Computed values

RuIr in R-3m, rhombohedral by DFT-PBE => N(E) within ~0.4 eV of E_F 0.976 states/eV per atom
PtNiS₂ in R3m, rhombohedral by DFT (LDA) => N(E) within ~0.4 eV of E_F 0.567 states/eV per atom
Hf3Zr2N5 in C2/m by DFT-r2SCAN => N(E) within ~0.4 eV of E_F 0.300 states/eV per atom
Co3Ni3P4 in Pmm2, neutral P-on-Co antisite (site 2 of 2), 30-atom cell by DFT-PBEsol (remark: doubtful: the average over energy may be far from the value at the Fermi level itself, and can even change the other way) => N(E) within ~0.4 eV of E_F 0.486 states/eV per atom
NaAlGe in P4/nmm, Hf substituting for Na, 12.5% Hf by DFT-PBE => N(E) within ~0.4 eV of E_F 0.320 states/eV per atom
Y-123 (YBa₂Cu₃O₇), In_{Cu} center (5-fold site), x_In = 8.33% by DFT-PBEsol => N(E) within ~0.4 eV of E_F 0.239 states/eV per atom
kotulskite (PdTe) in P63/mmc, In substituting for Pd, 1 in 16 by r²SCAN+rVV10 => N(E) within ~0.4 eV of E_F 0.511 states/eV per atom
MnFeCo₃Ni₃ in P4mm, tetragonal, Pd_{Ni} center (next to 4 Co, 4 Fe and 4 Ni), x_Pd = 16.7% by DFT-PBEsol => N(E) within ~0.4 eV of E_F 1.235 states/eV per atom, spin polarisation near the Fermi level -6.34 %, total spin magnetic moment of the cell 22.19 Bohr magnetons, largest on-site spin moment 2.751 Bohr magnetons
ordered In₀.₅Ga₀.₅Te in R-3m, rhombohedral, Pb_{In} center, sublattice concentration 1/7 by DFT-PBEsol => N(E) within ~0.4 eV of E_F 0.384 states/eV per atom
Nb3CN2 in Amm2, neutral C vacancy, 30-atom cell by DFT-PBE => N(E) within ~0.4 eV of E_F 0.358 states/eV per atom
NbWS₃Se in Pmm2, orthorhombic, P_{S} center (site 2 of 3), x_P = 8.33% by PBE+D3(BJ) => N(E) within ~0.4 eV of E_F 0.460 states/eV per atom
TiWAl₆ in P4/mmm, tetragonal, W_{Ti}[0] center, 32-atom supercell by revTPSS => N(E) within ~0.4 eV of E_F 0.352 states/eV per atom